DFT results

With r²SCAN, we obtain for Sc6IrGe2 (P-62m) an absorption of a small sphere in water (400 to 700 nm) of 16 μm²/μm³ and an absorption of a small sphere in water (700 to 1350 nm) of 6.4 μm²/μm³.

With r²SCAN, we obtain for Ca2Pt3ZnGa4 (P-4m2) an absorption of a small sphere in water (400 to 700 nm) of 28 μm²/μm³ and an absorption of a small sphere in water (700 to 1350 nm) of 3.9 μm²/μm³.

With r²SCAN, we obtain for Y2NiPd (P21/m) an absorption of a small sphere in water (400 to 700 nm) of 20 μm²/μm³ and an absorption of a small sphere in water (700 to 1350 nm) of 5.8 μm²/μm³.

With r²SCAN, we obtain for BaAu2Ga5 (C2/m) an absorption of a small sphere in water (400 to 700 nm) of 12 μm²/μm³ and an absorption of a small sphere in water (700 to 1350 nm) of 3.7 μm²/μm³.

Calculations on BaAg4Sb2 (P42/mnm) with r²SCAN yield an absorption of a small sphere in water (400 to 700 nm) of 15 μm²/μm³ and an absorption of a small sphere in water (700 to 1350 nm) of 4.9 μm²/μm³.

Calculations on Nb4GaAlC2 (P-6m2) with r²SCAN yield an absorption of a small sphere in water (400 to 700 nm) of 11 μm²/μm³ and an absorption of a small sphere in water (700 to 1350 nm) of 5.6 μm²/μm³.

Calculations on SrRhCd2 (Cmcm) with r²SCAN yield an absorption of a small sphere in water (400 to 700 nm) of 22 μm²/μm³ and an absorption of a small sphere in water (700 to 1350 nm) of 5.5 μm²/μm³.

Calculations on niobium hemicarbide (Nb2C) (P-3m1) with r²SCAN yield an absorption of a small sphere in water (400 to 700 nm) of 12 μm²/μm³ and an absorption of a small sphere in water (700 to 1350 nm) of 4.5 μm²/μm³.